CaVO2 [R-3m]
functional: CHGNet 0.3.0 (machine-learned potential)
remark: not the ground state
cell volume per atom: 12.4 Å³ per atom

Zn3TeS2 [I2_12_12_1, No. 24], (001)-plane biaxial strain: +2%
functional: HISS
computed band gap E_g: 2.30 eV

Ir2CoNi [C2/m], +1.5% uniaxial strain along [100], other dimensions held
functional: MACE-MPA-0 (machine-learned potential)
remark: without LO-TO splitting
highest Γ-point phonon frequency: 212 1/cm

ScAs3S6 [R3m, No. 160]
functional: rVV10
computed band gap E_g: 0.87 eV

TaAu [Pmma]
functional: HLE17
average DOS within approximately ±0.2 eV of the Fermi level: 0.746 states/eV per atom
⟨v_F⟩: 4.624 10⁵ m/s

Mg2Cu3Zn3 [Amm2, No. 38]
functional: r2SCAN+SOC
remark: doubtful: it includes the strain energy of another functional's geometry
formation energy from the elements: -0.06 eV per atom

SrCaFe4Ge4 [Cmmm]
functional: HSE06
lowest Γ-point phonon frequency excluding acoustic modes (imaginary reported as negative): 70.91 1/cm

Mg2GaBiO6 [R3]
functional: r2SCAN
remark: without LO-TO splitting
highest Γ-point phonon frequency: 640 1/cm

CaPo [Fm-3m, No. 225]
functional: r2SCAN
static relative permittivity: 12.6

GaAlBAs3 [Imm2, No. 44]
functional: r2SCAN
cell volume per atom: 19.6 Å³ per atom

InSnSb [P6_3mc, No. 186], uniaxial ε_[0001] = +2.4%, ε_⊥ = 0
functional: HSE06
average DOS within approximately ±0.2 eV of the Fermi level: 0.352 states/eV per atom
strain energy per atom: 2.741 meV per atom
stress along the uniaxial loading direction (positive for tension): 1.003 GPa

AgBS2 [I-42d, No. 122]
functional: PBEsol
lowest Γ-point phonon frequency excluding acoustic modes (imaginary reported as negative): 40.45 1/cm
ε_∞ (isotropic average): 8.058
polarization-averaged long-wavelength refractive index: 2.839

Mg2Sc2MoWO8 [C2/m], at 10 GPa
functional: r2SCAN+D3(BJ)-ATM
remark: not the ground state
computed minimum direct band gap: 0.628 eV

BeZnS2 [P3m1, No. 156]
functional: LDA
electron band mass: 0.23 mₑ

K2CaMgAs2 [P-4m2, No. 115]
functional: HSE06
lowest Γ-point phonon frequency excluding acoustic modes (imaginary reported as negative): 74.85 1/cm

FeIr3 [P4/mmm], +3.6% biaxial strain in the (110) plane, other dimensions held
functional: TM
total magnetic moment per atom: 0.00 μ_B/atom